{"formula": "α-aluminum oxide", "case": "yttrium-on-aluminum substitution next to a vacancy on the aluminum sublattice, defect charge of -3", "xc": "r2SCAN meta-GGA", "remark": "such values missed their lab check, which had only other elements", "initial-state Al 2p binding-energy shift from the perfect crystal (one atom 0.9 Å from the defect's centre) [eV]": -1.11, "initial-state Al 2p binding-energy shift from the perfect crystal (one atom 3.9 Å from the defect's centre) [eV]": -1.63, "initial-state Al 2p binding-energy shift from the perfect crystal (one atom 5.0 Å from the defect's centre) [eV]": -1.61}
{"formula": "zinc-blende AlAs", "sg": "F-43m", "case": "Ti on Al's site, charge +1", "xc": "r2SCAN meta-GGA", "remark": "such values missed their lab check, which had only other elements; one k-point can split like atoms by about 0.3 eV", "initial-state Al 2p binding-energy shift from the perfect crystal (mean over 10 atoms 4.0 Å from the defect's centre) [eV]": 0.37, "initial-state Al 2p binding-energy shift from the perfect crystal (one atom 4.1 Å from the defect's centre) [eV]": 0.37}